Calculated properties

Q: What does DFT (r2SCAN) give for InAuCuRh [Pmmm, #47]?
A: The enthalpy of formation is -0.2 eV/atom.

Task: estimate the DFT (r2SCAN) result for GaRh6Mg5 [Immm, #71].
Answer: reflectivity at 450 nm 50 %, reflectivity at 550 nm 52 %, reflectivity at 633 nm 55 % and reflectivity at 650 nm 55 %

Q: What does DFT (r2SCAN) give for GaZn2Sc2 [Cmmm, #65]?
A: The resistivity–mean free path product along the worst axis is 14.2 ×10⁻¹⁶ Ω m².

Q: What does DFT (r2SCAN) give for AgCu3Sr2P4 [P-4m2, #115]?
A: The plasma frequency ωp is 4.26 eV, the RMS Fermi velocity is 5.68 ×10⁵ m/s, the ρ·λ is 17.0 ×10⁻¹⁶ Ω m², the lowest plasma frequency ωp is 2.29 eV, the largest intraband plasma frequency is 4.96 eV and the resistivity × MFP along the best axis is 12.7 ×10⁻¹⁶ Ω m².

Task: estimate the r²SCAN shifted to the HSE06 gap result for Ir2Cs3H9 [P6_3/mmc, #194].
Answer: long-wavelength refractive index 1.81, ε_inf 3.27, refractive index at a wavelength of 589 nm 1.86, birefringence in the long-wavelength limit 0.142, Δn at 589 nm 0.160 and Abbe number 23

Task: estimate the r²SCAN+U result for CoNi2Tl3F9 [P-3m1, #164].
Answer: site-averaged Ni spin moment (incl. induced contributions) 2 μB and site-averaged Co spin moment (incl. induced contributions) 3 μB

Task: estimate the r²SCAN+rVV10 result for C12H19O4P [P21].
Answer: enthalpy of formation -0.4 eV/atom

Q: What does r²SCAN+U give for VO2 [P-1]?
A: The electron effective mass at 7° from c* is 2.4 mₑ, the electron effective mass along an axis tilted 19 degrees from [110] is 12 mₑ and the electron effective mass along an axis tilted 14 degrees from [1−10] is 18 mₑ.

Q: What does hybrid DFT (HSE06) give for OsAc6O12 [R-3, #148]?
A: The calculated direct gap Eg^dir is 1.54 eV.

Task: estimate the r²SCAN+rVV10 result for SnSr5Te6 [C2/m, #12].
Answer: average Bader volume per Sr atom 20.6 Å³, average Bader volume per Sn atom 26.8 Å³ and average Bader volume per Te atom 51.0 Å³

Task: estimate the DFT (r2SCAN) result for Sc5Ni4Rh [P4/mmm].
Answer: CIELAB lightness L* 66, CIE a* 9, color parameter b* 1 and CIELAB chroma C* 9

Q: What does DFT (r2SCAN) give for CoYCsS3 [Cmcm, #63]?
A: The site-averaged Co spin moment (incl. induced contributions) is 2.87 μB.

Task: estimate the DFT (r2SCAN) result for Sn2Pd2La [C2/m, #12].
Answer: imaginary part of the interband dielectric function at 3 eV 9.3 and imaginary part of the interband dielectric function at 5 eV 8.8

Q: What does r²SCAN+U give for V2Ni2SrO8 [R-3, #148]?
A: The energy above the hull (EAH) is 27 meV/atom and the crystal density is 4.66 g/cm³.

Task: estimate the DFT (r2SCAN) result for Fe12Ce2P7 [P-6, #174].
Answer: orbital-resolved DOS at EF for Ce 5d (eV⁻¹ per Ce atom) 0.14, orbital-resolved DOS at EF for Ce 4f (eV⁻¹ per Ce atom) 0.38, orbital-resolved DOS at EF for Fe 3d (eV⁻¹ per Fe atom) 0.30 and orbital-resolved DOS at EF for P 3p (eV⁻¹ per P atom) 0.033

Q: What does hybrid DFT (HSE06) give for C9H13ClO4 [P21]?
A: The calculated bandgap is 5.2 eV.

Task: estimate the DFT (r2SCAN) result for WIr2 [Cmcm].
Answer: unscreened Drude ħω_p 5.76 eV, smallest principal value of unscreened ħω_p 4.17 eV, solar absorptivity of the opaque material 40 %, T_vis of a 10 nm film 13 %, width of the hyperbolic region 0.00 eV and absorptive part ε2 of the interband dielectric function averaged from 800 to 2500 nm 28

Task: estimate the DFT (r2SCAN) result for Ga5PdSc6 [Cmmm, #65].
Answer: per-atom electron population of the occupied Sc(3d) states 1.9, DOS-weighted average of E − EF over occupied Sc 3d states -2.08 eV, per-atom electron population of the occupied Pd(4d) states 9.2, DOS-weighted average of E − EF over occupied Pd 4d states -3.55 eV, per-atom electron population of the occupied Ga(4s) states 1.2 and DOS-weighted average of E − EF over occupied Ga 4s states -6.75 eV

Task: estimate the r²SCAN+U+rVV10 shifted to the HSE06 gap result for MoH2Br6 [P-1].
Answer: calculated excess of the optical onset over the energy gap 0.61 eV, direct absorption onset at α = 10 μm⁻¹ 1.99 eV, linear absorption coefficient (direct transitions, 589 nm) 13 per μm and maximum theoretical PV efficiency for a 0.5-micrometer-thick absorber (direct absorption only) 11.2 %

Task: estimate the DFT (r2SCAN) result for SnTaHf6 [Pm-3, #200].
Answer: optical absorption per unit volume of a small spherical particle in water between 400 and 700 nm 16 μm²/μm³ and optical absorption per unit volume of a small spherical particle in water between 700 and 1350 nm 4.2 μm²/μm³

Q: What does DFT (r2SCAN) give for PaAuBr6 [P-1, #2]?
A: The r²SCAN bandgap excluding SOC is 1.66 eV.

Q: What does DFT (r2SCAN) give for InCu2Rh5La2 [P4/mbm, #127]?
A: The CIELAB lightness L* is 77, the CIE a* is 1, the color parameter b* is 4 and the CIELAB chroma C* is 4.

Task: estimate the r²SCAN+U result for NpNaK2Cl6 [P2_1/c, #14].
Answer: per-atom electron population of the occupied K(3p) states 6.0, potassium 3p band centre (filled states only, valence band top at zero) -13.31 eV, per-atom electron population of the occupied Np(6d) states 1.7, per-atom electron population of the occupied Np(5f) states 4.2, neptunium 5f band centre (filled states only, valence band top at zero) -0.27 eV and per-atom electron population of the occupied Cl(3p) states 5.6

Q: What does r²SCAN+U give for KCr(SO4)2 [P-3]?
A: The TC is 4.1 K, the TMF is 8.7 K, the paramagnetic Curie temperature θp is 8.7 K, the bandwidth of spin-wave excitations is 2.2 meV, the Dsw is 1.5 meV Å² and the exchange stiffness A is 0.01 pJ/m.